compound, space group, functional, result
strontium niobium oxide (SrNbO₃), P4/mbm, DFT (r2SCAN), Nb 4d orbital occupancy per atom 3.0; Nb 4d-band center vs. EF (occupied states) -5.54 eV; O 2p orbital occupancy per atom 5.0; O 2p-band center vs. EF (occupied states) -6.13 eV
Cs2Pa3NpO12, R-3m, DFT (r2SCAN), Cs 5p orbital occupancy per atom 6.0; normalized first moment of the occupied Cs 5p projected density of states about the VBM -6.97 eV; Pa 6d orbital occupancy per atom 1.6; normalized first moment of the occupied Pa 6d projected density of states about the VBM -2.84 eV; Pa 5f orbital occupancy per atom 1.5; normalized first moment of the occupied Pa 5f projected density of states about the VBM -1.57 eV
Rh2Ti4S9, P-3c1, DFT (r2SCAN), Rh 4d orbital occupancy per atom 7.9; Rh 4d-band center vs. EF (occupied states) -3.08 eV; Ti 3d orbital occupancy per atom 2.7; Ti 3d-band center vs. EF (occupied states) -3.22 eV; S 3p orbital occupancy per atom 4.6; S 3p-band center vs. EF (occupied states) -4.19 eV
nickel copper phosphide (NiCu₂P), R3m, DFT (r2SCAN), Ni 3d orbital occupancy per atom 8.9; Ni 3d-band center vs. EF (occupied states) -2.28 eV; Cu 3d orbital occupancy per atom 9.7; Cu 3d-band center vs. EF (occupied states) -3.12 eV; P 3p orbital occupancy per atom 4.0; P 3p-band center vs. EF (occupied states) -5.14 eV
C₂₄H₄₂As₂Br₂Pd, P1̄, r2SCAN+rVV10, Pd 4d orbital occupancy per atom 9.1; normalized first moment of the occupied Pd 4d projected density of states about the VBM -1.70 eV; C 2p orbital occupancy per atom 3.3; As 4s orbital occupancy per atom 1.4; normalized first moment of the occupied As 4s projected density of states about the VBM -10.68 eV; As 4p orbital occupancy per atom 2.8
tantalum niobium molybdenum sulfide (Ta₃NbMoS₁₀), R3m, r2SCAN+rVV10, Ta 5d orbital occupancy per atom 3.8; Nb 4d orbital occupancy per atom 4.0; Mo 4d orbital occupancy per atom 5.1; Mo 4d-band center vs. EF (occupied states) -3.40 eV; S 3p orbital occupancy per atom 4.4; S 3p-band center vs. EF (occupied states) -3.37 eV
Hf2 N2 O1, P1, DFT (r2SCAN), Hf 5d orbital occupancy per atom 1.9; normalized first moment of the occupied Hf 5d projected density of states about the VBM -3.61 eV; O 2p orbital occupancy per atom 4.9; normalized first moment of the occupied O 2p projected density of states about the VBM -4.06 eV; N 2p orbital occupancy per atom 4.2; normalized first moment of the occupied N 2p projected density of states about the VBM -2.50 eV
Au1 Ge1 S3 Sc1, Cmcm, DFT (r2SCAN), S 3p orbital occupancy per atom 4.7; normalized first moment of the occupied S 3p projected density of states about the VBM -3.23 eV
bismuth manganese titanium oxide (Bi₂MnTiO₆), R3, r2SCAN+U, Ti 3d orbital occupancy per atom 1.9; normalized first moment of the occupied Ti 3d projected density of states about the VBM -4.07 eV; O 2p orbital occupancy per atom 5.0; normalized first moment of the occupied O 2p projected density of states about the VBM -3.52 eV
V2Ni9As, P4/mmm, DFT (r2SCAN), As 4p orbital occupancy per atom 3.9; As 4p-band center vs. EF (occupied states) -5.57 eV
tetragonal tungsten bronze Ba₃ZrTa₄O₁₅, -, DFT (r2SCAN), Ba 5p orbital occupancy per atom 5.9; normalized first moment of the occupied Ba 5p projected density of states about the VBM -10.86 eV; Zr 4d orbital occupancy per atom 1.8; normalized first moment of the occupied Zr 4d projected density of states about the VBM -3.16 eV; Ta 5d orbital occupancy per atom 2.3; normalized first moment of the occupied Ta 5d projected density of states about the VBM -3.99 eV
rubidium chloroplatinate, Fm3̄m, r2SCAN+rVV10, Rb 4p orbital occupancy per atom 6.0; normalized first moment of the occupied Rb 4p projected density of states about the VBM -8.49 eV; Pt 5d orbital occupancy per atom 8.0; normalized first moment of the occupied Pt 5d projected density of states about the VBM -3.23 eV; Cl 3p orbital occupancy per atom 5.4; normalized first moment of the occupied Cl 3p projected density of states about the VBM -1.65 eV
Bi1 C2 Hf4 Zn1, P6̄m2, DFT (r2SCAN), Hf 5d orbital occupancy per atom 3.0; Hf 5d-band center vs. EF (occupied states) -2.91 eV; Zn 3d orbital occupancy per atom 9.9; Zn 3d-band center vs. EF (occupied states) -6.83 eV; C 2p orbital occupancy per atom 3.3; C 2p-band center vs. EF (occupied states) -3.76 eV
dihafnium nitride, I4₁/amd, DFT (r2SCAN), Hf 5d orbital occupancy per atom 2.8; Hf 5d-band center vs. EF (occupied states) -2.56 eV; N 2p orbital occupancy per atom 4.1; N 2p-band center vs. EF (occupied states) -5.52 eV
La-Ni-Al compound La₂Ni₁₅Al₂, R3̄m, DFT (r2SCAN), La 5d orbital occupancy per atom 2.5; La 5d-band center vs. EF (occupied states) -2.82 eV; La 4f orbital occupancy per atom 0.2; La 4f-band center vs. EF (occupied states) -1.83 eV; Ni 3d orbital occupancy per atom 8.8; Ni 3d-band center vs. EF (occupied states) -2.02 eV
potassium sodium magnesium fluoride (K₄NaMg₃F₁₂), Im3̄m, DFT (r2SCAN), K 3p orbital occupancy per atom 6.0; K 3p-band center vs. EF (occupied states) -9.34 eV; F 2p orbital occupancy per atom 5.8; F 2p-band center vs. EF (occupied states) -1.08 eV